## CF3C(O)O on Ir(211)
rev-vdW-DF2 results
shortest adsorbate-to-substrate O–Ir bond distance: 2.07 Å
oxygen–carbon bond length in the adsorbate: 1.26 Å
intramolecular C–C bond length of the adsorbed species: 1.55 Å
maximum C–F bond distance in the adsorbate: 1.35 Å